DFT results

Y2PdSe (#166), Cl substitutional on Se, substituted fraction x = 1/7
functional: r²SCAN
substitution energy E_sub: 0.41 eV

HfAuIn (#187), Cu substitutional on Au, substituted fraction x = 1/12
functional: HSE
remark: doubtful
near-Fermi-level density of states (DOS, window half-width ≈ 0.4 eV): 0.375 states/eV per atom

Zr2RuGe2 (#127), neutral H interstitial, 30-atom simulation cell
functional: r2SCAN+rVV10+SOC
near-Fermi-level density of states (DOS, window half-width ≈ 0.4 eV): 0.334 states/eV per atom

Mg6La2Ge3 (#189), (10-10)-oriented surface, thickness t = 21.3 Å
functional: r²SCAN
near-Fermi-level density of states (DOS, window half-width ≈ 0.2 eV): 0.278 states/eV per atom

Sr3Ag9Zn2 (Immm)
functional: r²SCAN
ΔEf: -0.19 eV/atom

cubic magnesium peroxide, Li substitutional on Mg, substituted fraction x = 1/16
functional: rev-vdW-DF2
remark: doubtful: it includes the strain energy of another functional's geometry
substitution energy E_sub: 3.32 eV

FeIr2Ni8 (#12), (001)-oriented surface, thickness t = 10.9 Å
functional: GGA-PBEsol
workfunction: 4.79 eV

TaSnSe2 (#187), Bi substitutional on Sn, substituted fraction x = 1/9
functional: optB88-vdW
near-Fermi-level density of states (DOS, window half-width ≈ 0.4 eV): 0.389 states/eV per atom

AlB2P3 (#156), neutral Al vacancy defect (site 2 of 2), 36-atom simulation cell
functional: r²SCAN
mean radial shift ⟨Δr⟩ of the defect's first neighbours (negative if inward): -0.271 Å
maximum host-atom displacement: 0.348 Å

BaRh4Sn6 (#121), (001)-oriented surface, thickness t = 4.8 Å
functional: optB88-vdW
remark: doubtful: it includes the strain energy of another functional's geometry
surface energy γ: 0.96 J/m2

B27 titanium monosilicide, (110)-oriented surface, thickness t = 9.5 Å
functional: r²SCAN
average distance from each atom to its closest neighbor: 2.446 Å
slab thickness between the outermost nuclei: 8.465 Å
min. internuclear distance: 2.351 Å

BaCu2Al3 (#191), neutral Cu antisite on the Al site, 36-atom simulation cell, with respect to the elemental phases
functional: r²SCAN
defect formation energy: 0.68 eV

Hf3ZrTi4Ge4 (#38)
functional: GGA-PBEsol
ΔEf: -0.75 eV/atom

Cs3As2Cl9 (#164)
functional: DFT-LDA
theoretical maximum bandgap in the neighbourhood of the Fermi energy: 2.591 eV
theoretical HOMO-LUMO gap: 2.591 eV

AsNbO4 (#2), neutral Nb antisite on the As site, 36-atom simulation cell
functional: r2SCAN+D3(BJ)
net spin magnetic moment per cell: 2 μ_B

YNbSi (#129), (001)-oriented surface, thickness t = 15.4 Å
functional: r2SCAN+SOC
workfunction: 2.44 eV